* HfZrTiSiO$_8$ in I$\bar{4}$: PBEsol ε(0) 21.2
* Mg5Ag2Zn in Pbam, neutral Mg vacancy (next to 4 Ag, 8 Mg and 2 Zn), 32-atom cell: HISS N(E) within ~0.4 eV of E$_F$ 0.250 states/eV per atom
* FeCoNi3 in Cmcm, (001) surface, 3.5 Å film: r2SCAN N(E) within ~0.2 eV of E$_F$ 0.899 states/eV per atom, near-E$_F$ spin polarization -66.04 %, maximum spin magnetic moment on a single atom 3.307 μ_B
* MnFe$_7$Pt$_3$Ni$_3$ intermetallic in P4mm: SevenNet-0 (machine-learned potential) (remark: doubtful: the cell is unstable against strain in DFT) C44 85.13 GPa, polycrystalline Poisson's ratio ν (Hill average) 0.345
* LaCoPO(1 0 0) surface in P4/nmm, 7.8 Å film: PBEsol specific surface energy 1.11 J m-2
* Co3AuN in Pm-3m: PBEsol N(E) within ~0.4 eV of E$_F$ 1.057 states/eV per atom, near-E$_F$ spin polarization -66.57 %, maximum spin magnetic moment on a single atom 1.350 μ_B
* Ta$_5$Si$_3$N in P6$_3$/mcm: HISS N(E) within ~0.4 eV of E$_F$ 0.270 states/eV per atom
* Cu3AsS4 in P-43m, Li substituting for Cu, 1 in 12: HSE06 (remark: doubtful: it includes the strain energy of another functional's geometry) ΔE$_{sub}$ -1.65 eV
* Ce$_2$O$_2$S(11$\bar{2}$0) surface in P$\bar{3}$m1, 5.9 Å film: HSE06 (remark: doubtful) EA 1.97 eV
* YRhPtSi2 in I-4m2, neutral Si-on-Rh antisite, 25-atom cell: optPBE-vdW N(E) within ~0.4 eV of E$_F$ 0.466 states/eV per atom
* In$_3$Ga$_3$As$_2$Sb$_4$ in Pmm2, Si on the Ga site ($\mathrm{Si_{Ga}}$) (site 1 of 3), 1 in 6: r2SCAN (remark: doubtful) ΔE$_{sub}$ 1.33 eV
* AgAlO$_2$ (silver aluminum oxide) in P6$_3$/mmc, Fe on the Ag site ($\mathrm{Fe_{Ag}}$), 1 in 8: r2SCAN+rVV10 net magnetic moment of the simulation cell (spin only) 3 μ_B, maximum spin magnetic moment on a single atom 2.913 μ_B
* Fe2Co4Si3Ge in Pmm2: OFR2 (remark: doubtful: it includes the strain energy of another functional's geometry) energy of mixing ΔE$_{mix}$ (reference states: FeCo$_2$Ge$_2$ and FeCo$_2$Si$_2$, both in space group Pmma) 9.336 meV per atom
* ZrTiSnS$_6$ (zirconium titanium tin sulfide), nanosheet: LDA ionization potential (IP) 6.65 eV
* RuW3Ni2Cu2Al8 in Fmmm: r2SCAN crystal density 8.482 g/cm^3, average nearest-neighbor distance 2.518 Å, lattice parameter a 6.446 Å, b 11.48 Å, lattice parameter c 11.78 Å, mean bond length at the Ru site for 14-fold coordination 2.814 Å
* LiNbO3-type ZnSnO$_3$: PBEsol B$_0$ 186 GPa
* Sc$_4$Hf$_3$ZrIr$_4$Co$_4$ in P$\bar{4}$3m: PET-OMat-S (machine-learned potential) isotropic shear modulus μ (Hill approximation) 67.26 GPa, E$_{Hill}$ 176.0 GPa, max. Γ phonon freq. (computed cell) 282.2 cm-1, energy of mixing ΔE$_{mix}$ (reference states: ScHfIrCo and ScZrIrCo, both in space group F$\bar{4}$3m) 0.287 meV per atom, polycrystalline Poisson's ratio ν (Hill average) 0.308, longitudinal acoustic velocity (polycrystalline average) 4.637 km/s
* Sc$_2$NS(11$\bar{2}$0) surface in P6$_3$/mmc, 6.6 Å film: PBEsol specific surface energy 1.77 J m-2
* YBiO2Se in Cmcm: r2SCAN hole effective mass (harmonic mean over directions) 0.632 m_e, energy of mixing ΔE$_{mix}$ (reference states: Bi$_2$O$_2$Se and Y$_2$O$_2$Se, both in space group I4/mmm) 9.706 meV per atom
* Rh$_2$NiGa$_3$ intermetallic in P4/mmm: HSE06 N(E) within ~0.2 eV of E$_F$ 0.385 states/eV per atom
* Mn$_3$FeAl$_4$ intermetallic in P4/mmm, neutral Al on the Mn site ($\mathrm{Al_{Mn}}$) (next to 8 Al and 6 Mn), 32-atom cell: vdW-DF2 N(E) within ~0.4 eV of E$_F$ 0.799 states/eV per atom, near-E$_F$ spin polarization -41.69 %, net magnetic moment of the simulation cell (spin only) 21.7 μ_B, maximum spin magnetic moment on a single atom 2.153 μ_B
* Ni$_2$BiS (nickel bismuth sulfide) in Pmma, nanosheet, 1 layer: rev-vdW-DF2 calculated energy gap 0.00 eV
* Co$_3$In intermetallic in Pm$\bar{3}$m: MS0 N(E) within ~0.4 eV of E$_F$ 0.821 states/eV per atom, near-E$_F$ spin polarization -63.25 %, maximum spin magnetic moment on a single atom 1.483 μ_B
* MgSiO3 post-perovskite in Cmcm, Br substituting for O (site 2 of 2), 1 in 36: HSE06 (remark: doubtful: it includes the strain energy of another functional's geometry) ΔE$_{sub}$ 11.20 eV
* Cs4Co2Se3SF2 in Cm: DD-r2SCANH+SOC calculated energy gap 1.97 eV
* NbVC (niobium vanadium carbide) in P3m1, neutral missing C atom ($\mathrm{Va_{C}}$) (next to 6 V), 36-atom cell: optB88-vdW N(E) within ~0.4 eV of E$_F$ 0.733 states/eV per atom
* ZrTiSe$_3$Te in P3m1, neutral missing Te atom ($\mathrm{v_{Te}}$), 54-atom cell: LDA N(E) within ~0.4 eV of E$_F$ 0.423 states/eV per atom
* Sr$_3$NbFe$_2$O$_9$ (strontium niobium iron oxide) in P$\bar{3}$m1, neutral missing Sr atom ($\mathrm{v_{Sr}}$) (site 2 of 2), 45-atom cell: r2SCAN+rVV10 N(E) within ~0.4 eV of E$_F$ 0.097 states/eV per atom, near-E$_F$ spin polarization 32.14 %, net magnetic moment of the simulation cell (spin only) 24.99 μ_B, maximum spin magnetic moment on a single atom 3.638 μ_B
* Pb$_4$S$_3$Se in Fmm2, neutral Pb interstitial ($\mathrm{Pb_{i}}$), 32-atom cell, from the pure elements: r2SCAN (remark: doubtful: it includes the strain energy of another functional's geometry) formation enthalpy 3.23 eV
* AlB2-type YB$_2$(10$\bar{1}$1) surface in P6/mmm, 6.8 Å film: PBEsol workfunction 3.40 eV
* CeIrAlH$_2$ (cerium iridium aluminum hydride) in P6$_3$/mmc, neutral Ce on the Al site ($\mathrm{Ce_{Al}}$), 30-atom cell: HSE03 N(E) within ~0.4 eV of E$_F$ 0.396 states/eV per atom, near-E$_F$ spin polarization 8.45 %, maximum spin magnetic moment on a single atom 0.936 μ_B
* Cr$_4$AlB$_6$ MAB phase: HISS N(E) within ~0.4 eV of E$_F$ 0.201 states/eV per atom